Simulation summary

Within HSE06, KHgPS$_{4}$ (space group I$\bar{4}$, #82) is found to have an E$_{f}$ of -0.54 eV/atom.
Ba$_{2}$CoAgN (space group P4/mmm, #123) was studied in BEEF-vdW, where its E$_{f}$ equals -0.37 eV/atom.